DFT-r2SCAN gives Ti6IrAu (space group Pm-3) an unscreened free-electron (Drude) plasma energy of 3.06 eV, a lowest volume plasmon energy E<sub>p</sub> of 14.09 eV, a plasmonic quality factor −ε<sub>1</sub>/ε<sub>2</sub> at 633 nm of 0.41, an α<sub>s</sub> (opaque sample) of 38 %, a T<sub>lum</sub> (film thickness 10 nm) of 23 % and an interband ε<sub>2</sub> averaged over 800–2500 nm of 53.
DFT-r2SCAN predicts that Ti4Ru3Pt (space group Pmmm) has an unscreened free-electron (Drude) plasma energy of 3.95 eV, a minimum unscreened plasma energy over polarizations of 3.14 eV, a lowest volume plasmon energy E<sub>p</sub> of 11.14 eV, an α<sub>s</sub> (opaque sample) of 44 %, a T<sub>lum</sub> (film thickness 10 nm) of 15 % and a hyperbolic bandwidth of 0.00 eV.
DFT-r2SCAN predicts that Ga<sub>3</sub>Zn<sub>2</sub>Ag (space group Fddd) has an unscreened free-electron (Drude) plasma energy of 7.45 eV, a minimum unscreened plasma energy over polarizations of 6.00 eV, a lowest volume plasmon energy E<sub>p</sub> of 12.77 eV, a plasmonic quality factor −ε<sub>1</sub>/ε<sub>2</sub> at 633 nm of 0.72, an α<sub>s</sub> (opaque sample) of 22 % and a T<sub>lum</sub> (film thickness 10 nm) of 12 %.
DFT-r2SCAN gives ZnRh<sub>2</sub>V (space group P4/mmm) an unscreened free-electron (Drude) plasma energy of 3.74 eV, a lowest volume plasmon energy E<sub>p</sub> of 13.75 eV, an α<sub>s</sub> (opaque sample) of 39 %, a T<sub>lum</sub> (film thickness 10 nm) of 13 %, a hyperbolic bandwidth of 0.00 eV and an interband ε<sub>2</sub> averaged over 800–2500 nm of 42.